{"formula": "ZnV2O4", "sg": "P3m1", "xc": "PBEsol+SOC", "density of states within about 0.4 eV of the Fermi level [states/eV per atom]": 0.595, "largest spin moment on one atom [μB]": 1.881, "largest orbital moment on one atom, in size [μB]": 0.042, "experimental value": "ZnV2O4 (phase not stated): ordered moment 0.8 μB (for V, 4.2 K)"}
{"formula": "Pb4SnSSe4", "sg": "I4/m", "xc": "PET-OMat-S (machine-learned potential)", "volume [Å³/atom]": 29}
{"formula": "CaMg2AsSb", "sg": "P3m1", "case": "neutral point defect V_Mg (4-fold site), vs. pure elements, 45 atoms/cell", "xc": "PET-MAD-S 1.6 (machine-learned potential)", "defect formation energy [eV]": 2.5}
{"formula": "γ-CsPbI3", "sg": "Pnma", "case": "(010) surface, 9.5 Å film", "xc": "HSE12", "computed band gap [eV]": 3.8}
{"formula": "Bi2Si3O9", "sg": "P6_3/m", "case": "point defect S_O (next to 2 Si), site fraction 1/18", "xc": "LMBJ", "computed widest gap near the Fermi level [eV]": 4.961, "computed gap between filled and empty levels [eV]": 4.961}
{"formula": "Sn4PtS5Se5", "sg": "Cm", "xc": "r2SCAN+D3(BJ)", "volume [Å³/atom]": 24}
{"formula": "SrTaIr2Al", "sg": "I-4m2", "xc": "GGA-PBEsol", "computed band gap [eV]": 0.0}
{"formula": "C40 CrSi2", "case": "point defect Ca_Cr, site fraction 1/9", "xc": "GGA-PBEsol", "remark": "doubtful", "net spin moment of the cell [μB]": 0.221, "largest spin moment on one atom [μB]": 0.051}
{"formula": "ordered Sn1.5Si1.5N4", "sg": "C2", "case": "neutral point defect V_N (site 3 of 4), periodic cell with 28 atoms", "xc": "r²SCAN", "net spin moment of the cell [μB]": 1, "largest spin moment on one atom [μB]": 0.169}
{"formula": "Ru2Ni3Cu2", "sg": "R3m", "xc": "GGA-PBEsol", "density of states within about 0.2 eV of the Fermi level [states/eV per atom]": 1.237, "spin polarisation near the Fermi level [%]": -16.85, "largest spin moment on one atom [μB]": 0.354}
{"formula": "TiVMoCo", "sg": "F-43m", "xc": "r²SCAN", "density of states within about 0.2 eV of the Fermi level [states/eV per atom]": 0.616}
{"formula": "(100) CaIrNiP2 surface", "sg": "I-4m2", "case": "t_film = 7.9 Å", "xc": "HSE", "work function [eV]": 4.0}
{"formula": "Fe2TlSe2", "sg": "I4/mmm", "case": "point defect Zn_Fe, site fraction 1/10", "xc": "WC", "remark": "doubtful: it includes the strain energy of another functional's geometry", "substitution energy [eV]": -0.4}
{"formula": "IrNi3B2", "case": "(100) film, about 11 Å thick ({111} on the underlying cubic axes), with Pd for the outermost Ir", "xc": "GGA-PBEsol", "mean distance to the nearest neighbour [Å]": 2.064, "height between the outermost atoms [Å]": 10.01, "distance from a replaced site to the nearest atom of the rest of the film [Å]": 2.190}
{"formula": "(100) YZnSn2 surface", "sg": "P4/nmm", "case": "t_film = 8.6 Å", "xc": "PET-MAD-S 1.6 (machine-learned potential)", "surface energy [J/m2]": 1.0}
{"formula": "Cs2SeCl6", "sg": "Fm-3m", "case": "neutral point defect V_Se, vs. pure elements, 36 atoms/cell", "xc": "MACE-MPA-0 (machine-learned potential)", "defect formation energy [eV]": 4.1}
{"formula": "ZrTiVSe6", "sg": "Cm", "xc": "rVV10", "net moment [μB/atom]": 0.1}
{"formula": "Pt4CuAg", "sg": "I-4m2", "xc": "optB86b-vdW", "remark": "doubtful: it includes the strain energy of another functional's geometry", "energy of mixing from Pt2Ag and Pt2Cu in the Fd-3m structure [meV/atom]": 4.426}
{"formula": "(001) TiVO4 surface", "sg": "Pmma", "case": "t_film = 9.4 Å", "xc": "HSE", "remark": "doubtful: it includes the strain energy of another functional's geometry", "surface energy [J/m2]": 1.6}
{"formula": "(001) MgZrSb surface", "sg": "I4/mmm", "case": "t_film = 22.1 Å", "xc": "rev-vdW-DF2", "work function [eV]": 3.8}
{"formula": "Au2Cu", "sg": "Pnma", "xc": "EAM (force field)", "volume [Å³/atom]": 15}
{"formula": "(001) MnNi2 surface", "sg": "I4_1/amd", "case": "t_film = 16.2 Å", "xc": "HSE", "computed band gap [eV]": 0.0}
{"formula": "Li3ClI2", "sg": "Imm2", "case": "neutral I vacancy, 30-atom cell", "xc": "HSE", "computed widest gap near the Fermi level [eV]": 3.162, "computed gap between filled and empty levels [eV]": 1.099, "net spin moment of the cell [μB]": 1, "largest spin moment on one atom [μB]": 0.037}
{"formula": "SiO2", "sg": "I41/amd", "case": "N substituting for O (site 1 of 3), 6.25% N", "xc": "DFT-LDA", "computed widest gap near the Fermi level [eV]": 4.283, "computed gap between filled and empty levels [eV]": 0.140, "experimental value": "undoped SiO2 (quartz, P3121): band gap 9.0 eV (approximate)"}
{"formula": "SrSnS2F", "sg": "P4/nmm", "xc": "PET-MAD-S 1.6 (machine-learned potential)", "elastic constant C44 [GPa]": 25.46, "Poisson's ratio (Hill average)": 0.308, "longitudinal speed of sound in a polycrystal [km/s]": 4.534, "transverse speed of sound in a polycrystal [km/s]": 2.387, "elastic Debye temperature [K]": 285.6}
{"formula": "ordered Ba0.5Sr0.5", "case": "slab model of the (001) surface, ~10 Å thick, outermost Sr replaced by La", "xc": "r²SCAN", "computed band gap [eV]": 0.0}
{"formula": "MgZnSSe", "sg": "Cm", "xc": "RS-DDH", "computed widest gap near the Fermi level [eV]": 3.509, "computed gap between filled and empty levels [eV]": 3.509}
{"formula": "Mg2TiGeN4", "sg": "Pmn2_1", "xc": "GGA-PBEsol", "energy of formation [eV/atom]": -1.0}
{"formula": "GeBiTe3", "sg": "C2/m", "xc": "GGA-PBEsol", "mean distance from Bi to its 6 nearest neighbours [Å]": 3.125}
{"formula": "InGa3AsSb3", "sg": "R3m", "case": "(11-20) surface, 8.6 Å film", "xc": "HISS", "computed band gap [eV]": 1.5}
{"formula": "NaBeP", "sg": "P4/nmm", "case": "(100) surface, 5.6 Å film", "xc": "HSE", "computed band gap [eV]": 1.4}
{"formula": "HfPt2S3Se3", "sg": "Cm", "case": "2D form, 3 layers thick", "xc": "optB86b-vdW", "remark": "doubtful", "ionization energy [eV]": 5.6}